First-principles data

| compound | space group | functional | result |
|---|---|---|---|
| Zn8Au3Ba3 | No. 71 | DFT (r2SCAN) | avg. Bader charge (Ba) 1.26 e; avg. Bader charge (Au) -1.04 e; avg. Bader charge (Zn) -0.08 e |
| half-Heusler PbAuSc | - | DFT (r2SCAN) | me* 0.53 m₀ |
| BiCo2Y6 | No. 71 | DFT (r2SCAN) | average Bader volume per Y atom 22.1 Å³; average Bader volume per Co atom 29.0 Å³; average Bader volume per Bi atom 45.8 Å³ |
| Pb3Pd2RhCe2La | No. 38 | DFT (r2SCAN) | Fermi-level DOS projected onto Pb 6s orbitals (per eV per Pb atom) 0.012; Fermi-level DOS projected onto Pb 6p orbitals (per eV per Pb atom) 0.30 |
| Y3Mg3Rh2Cu | P-62m | DFT (r2SCAN) | plasma energy 3.34 eV; root mean square (RMS) electron velocity on the Fermi surface 3.81 ×10⁵ m/s; ρ·λ 19.3 ×10⁻¹⁶ Ω m²; minimum unscreened plasma frequency 2.80 eV; highest plasma frequency ωp in any direction 4.22 eV; resistivity × MFP along the best axis 11.6 ×10⁻¹⁶ Ω m² |
| Ti12InGa3 | Pmmm | DFT (r2SCAN) | elastic tensor component C44 61.4 GPa; elastic tensor component C55 60.1 GPa; elastic tensor component C66 61.1 GPa |
| PtCoY2O6 | No. 14 | r2SCAN+U | mh at 5° to [001] 1.5 m₀; hole effective mass along the b axis 1.9 m₀; effective mass of holes at 5° to the bc-plane normal 3.6 m₀ |
| CsZn2(BO3)F2 | R32 | r2SCAN shifted to the HSE06 gap | direct-transition absorption onset at α = 1 × 10⁴ cm⁻¹ 6.01 eV; calculated E_onset − Eg 0.53 eV; direct-transition absorption onset at α = 10 × 10⁴ cm⁻¹ 7.01 eV; direct absorption coefficient at 589 nm 0.00 per μm; ideal solar cell efficiency for a 0.5 μm thick absorber with direct absorption only 0.0 % |
| RhCu2Zn6 | C2/m | DFT (r2SCAN) | hyperbolic bandwidth 0.00 eV; average interband contribution to Im(ε) in the 800–2500 nm range 42 |
| AlIn2Pt2PdTi3 | No. 38 | DFT (r2SCAN) | calculated band gap with SOC 0.00 eV |
| Li2La3Pb4 | C2/m | DFT (r2SCAN) | avg. Bader charge (Li) 0.84 e; avg. Bader charge (La) 1.37 e; avg. Bader charge (Pb) -1.45 e |
| Ti2ScBa3O8 | No. 164 | hybrid DFT (HSE06) | calculated spin-resolved band gap (one channel) 5.75 eV |